Simulation summary

According to r²SCAN, Ba3NbO6 (space group P1) has a lowest optical vibration at Γ of 75 cm⁻¹.
At the r²SCAN level, YMoN2 (space group Pnma) shows a root-mean-square Fermi velocity of 4.83 10⁵ m/s, a plasma frequency along a of 1.65 eV, a plasma frequency along b of 2.34 eV and a plasma frequency along c of 1.71 eV.
At the HSE level, MgMnS2 (space group P-4m2) (temperature: 300) (remark: without scattering by spins) shows a lattice thermal conductivity in its best direction at 300 K by the Boltzmann equation in HSE06 of 19.05 W/(m K), a mean lattice thermal conductivity with one isotope of each element at 300 K by the Boltzmann equation in HSE06 of 18.62 W/(m K), a lattice thermal conductivity along a at 300 K by the Boltzmann equation in HSE06 of 19.05 W/(m K), a lattice thermal conductivity along b at 300 K by the Boltzmann equation in HSE06 of 19.05 W/(m K) and a lattice thermal conductivity along c at 300 K by the Boltzmann equation in HSE06 of 17.08 W/(m K).
According to r2SCANh, Ca5Ge4Te9 (space group P-3m1) has an electronic permittivity of 10.59, a lowest optical vibration at Γ of 24 cm⁻¹ and a highest vibration at Γ, with the longitudinal shift of 231 cm⁻¹.